DFT results

1. HfZrN (P3m1): r2SCAN net magnetic moment 0.00 μB per atom
2. PKU-5 (Al4B6O15): r²SCAN0 theoretical band gap 8.97 eV